DFT results

compound	symmetry	method	result
CaMg4Rh	Pmma	DFT (r2SCAN)	N_3d(E_F) of Ca in states/(eV·Ca atom) 0.63; N_4d(E_F) of Rh in states/(eV·Rh atom) 0.45
cubic ZrFe₄Ga	F4̄3m	DFT (r2SCAN)	N_4d(E_F) of Zr in states/(eV·Zr atom) 0.73; N_3d(E_F) of Fe in states/(eV·Fe atom) 0.92; N_4s(E_F) of Ga in states/(eV·Ga atom) 0.024; N_4p(E_F) of Ga in states/(eV·Ga atom) 0.37
tetragonal U₂Cu₂As₃O	P4/nmm	DFT (r2SCAN)	N_6d(E_F) of U in states/(eV·U atom) 0.17; N_5f(E_F) of U in states/(eV·U atom) 1.37; N_3d(E_F) of Cu in states/(eV·Cu atom) 0.067; N_4s(E_F) of As in states/(eV·As atom) 0.009; N_4p(E_F) of As in states/(eV·As atom) 0.16; N_2p(E_F) of O in states/(eV·O atom) 0.021
orthorhombic Mg₆Ag₂Zn	Immm	DFT (r2SCAN)	N_4d(E_F) of Ag in states/(eV·Ag atom) 0.023; N_3d(E_F) of Zn in states/(eV·Zn atom) 0.004
orthorhombic Ba₆Zn₂Ga	Immm	DFT (r2SCAN)	N_5d(E_F) of Ba in states/(eV·Ba atom) 0.78; N_3d(E_F) of Zn in states/(eV·Zn atom) 0.005; N_4s(E_F) of Ga in states/(eV·Ga atom) 0.036; N_4p(E_F) of Ga in states/(eV·Ga atom) 1.16
orthorhombic Ti₃Ir₂CuGaAl₂	Amm2	DFT (r2SCAN)	N_3d(E_F) of Ti in states/(eV·Ti atom) 0.53; N_5d(E_F) of Ir in states/(eV·Ir atom) 0.19; N_3d(E_F) of Cu in states/(eV·Cu atom) 0.067; N_4s(E_F) of Ga in states/(eV·Ga atom) 0.042; N_4p(E_F) of Ga in states/(eV·Ga atom) 0.081; N_3p(E_F) of Al in states/(eV·Al atom) 0.072
monoclinic Fe₃Pd₆Pt	P2₁/m	DFT (r2SCAN)	N_3d(E_F) of Fe in states/(eV·Fe atom) 0.64; N_4d(E_F) of Pd in states/(eV·Pd atom) 0.30; N_5d(E_F) of Pt in states/(eV·Pt atom) 0.51
LaScAu4In2	R-3m	DFT (r2SCAN)	N_5d(E_F) of La in states/(eV·La atom) 0.89; N_4f(E_F) of La in states/(eV·La atom) 0.092; N_3d(E_F) of Sc in states/(eV·Sc atom) 0.84; N_5d(E_F) of Au in states/(eV·Au atom) 0.094; N_5s(E_F) of In in states/(eV·In atom) 0.034; N_5p(E_F) of In in states/(eV·In atom) 0.55